{"compound": "Al8PAs3Sb4", "space_group": "C2", "system": "+0.75% uniaxial strain along [010]", "method": "r2SCAN", "longest distance from Sb to its first shell of neighbours [Å]": 2.676, "mean transverse strain [%]": -0.236}